PtPdAuBi [#216], neutral V_Pd defect, vs. pure elements, 32 atoms/cell by TM (remark: doubtful: it includes the strain energy of another functional's geometry) -> formation energy 0.53 eV
BaSrPt8B2 [P6/mmm], neutral Pt-on-B antisite, 36-atom cell, from the pure elements by r2SCAN -> formation energy 3.11 eV
CoC4N2H8O4 [#12], neutral V_C defect (3-fold site), vs. pure elements, 38 atoms/cell by r2SCAN+D3(BJ) -> formation energy 4.88 eV
GaAl6As6Sb [Cm], neutral Al-on-As antisite (site 2 of 6), 42-atom cell, from the pure elements by r2SCAN+D3(BJ) (remark: doubtful: it includes the strain energy of another functional's geometry) -> formation energy 4.07 eV
Cu6SnO8 [#225], neutral Cu_i defect, vs. pure elements, 30 atoms/cell by PBEsol -> formation energy 2.02 eV
ThCr2Si2-type SrCo2Si2 [#139], neutral Si_Co defect, vs. pure elements, 25 atoms/cell by HSE06 (remark: doubtful: it includes the strain energy of another functional's geometry) -> formation energy 1.38 eV
In2GaP3 [#8], neutral V_Ga defect (site 1 of 2), vs. pure elements, 36 atoms/cell by PBEsol -> formation energy 4.13 eV
Co6ZrSi4 [P-6m2], neutral H interstitial, 33-atom cell, from the pure elements by r2SCAN+rVV10 -> formation energy 0.49 eV
Ca5Ge3 [#140], neutral V_Ca defect (5-fold site), 32-atom cell, Ge-rich growth conditions by HSE06 (remark: doubtful: it includes the strain energy of another functional's geometry) -> formation energy 1.54 eV
ScHfPt4Si2 [Amm2], neutral Si-on-Pt antisite (site 1 of 2), 32-atom cell, from the pure elements by MACE-MPA-0 (machine-learned potential) -> formation energy 1.59 eV
VHf4TaC6 [#1], neutral v_C defect (next to 4 Hf and 2 V), vs. pure elements, 36 atoms/cell by mBEEF (remark: doubtful: it includes the strain energy of another functional's geometry) -> formation energy 0.28 eV
TaW2MoS8 [#8], neutral V_S defect (site 4 of 8), vs. pure elements, 24 atoms/cell by rVV10 (remark: doubtful: it relaxed to a cell whose proportions differ from the given one's by over 8%) -> formation energy 3.18 eV
Ga8TeSe6S [#156], neutral V_Ga defect (site 3 of 8), vs. pure elements, 48 atoms/cell by rVV10 -> formation energy 1.24 eV
MgZrRhNi [#216], neutral Rh_Zr defect, vs. pure elements, 32 atoms/cell by SCAN (remark: doubtful: it includes the strain energy of another functional's geometry) -> formation energy 1.98 eV
TaV5Rh2 [P-4m2], neutral Ta-on-Rh antisite, 32-atom cell, from the pure elements by r2SCAN -> formation energy 1.76 eV
Ba5Bi3O [#69], neutral V_Bi defect (site 3 of 3), vs. pure elements, 36 atoms/cell by r2SCAN -> formation energy 1.95 eV